Within PET-OMat-S (machine-learned potential), Mn substituting for Hf in AlB2-type HfB2 (P6/mmm) (1 in 8) is found to have a substitution energy of 3.21 eV.